We ran derived from our DFT code (r2SCAN) and from the RPA on formation and cohesion (on r2SCAN's orbitals) on Ba2Pd12Ge7 (P-6) and found that its ΔE_f(RPA) − ΔE_f(DFT) is 0.005 eV atom⁻¹.
When delafossite GaCuO2 is calculated with derived from our DFT code (r2SCAN) and from the RPA on formation and cohesion (on r2SCAN's orbitals), the ΔE_f(RPA) − ΔE_f(DFT) is -0.061 eV atom⁻¹.
When V5Pt (C2/m) is calculated with derived from ABINIT (r2SCAN) and from the RPA on formation and cohesion (on r2SCAN's orbitals), the ΔE_f(RPA) − ΔE_f(DFT) is 0.012 eV atom⁻¹.
We ran derived from our DFT code (r2SCAN) and from the RPA on formation and cohesion (on r2SCAN's orbitals) on Ti3TaC4 (Pm-3m) and found that its ΔE_f(RPA) − ΔE_f(DFT) is 0.044 eV atom⁻¹.
We ran derived from VASP (r2SCAN) and from the RPA on formation and cohesion (on r2SCAN's orbitals) on hexagonal RhZr6Te2 (No. 189) and found that its ΔE_f(RPA) − ΔE_f(DFT) is 0.017 eV atom⁻¹.
When Co3Ga2 (P4/mmm) is calculated with derived from our DFT code (r2SCAN) and from the RPA on formation and cohesion (on r2SCAN's orbitals), the ΔE_f(RPA) − ΔE_f(DFT) is -0.038 eV atom⁻¹.
We ran derived from our DFT code (r2SCAN) and from the RPA on formation and cohesion (on r2SCAN's orbitals) on TiTaC2 (P4/mmm) and found that its ΔE_f(RPA) − ΔE_f(DFT) is 0.014 eV atom⁻¹.
We ran derived from our DFT code (r2SCAN) and from the RPA on formation and cohesion (on r2SCAN's orbitals) on α-Ga4GeO8 and found that its ΔE_f(RPA) − ΔE_f(DFT) is -0.06 eV atom⁻¹.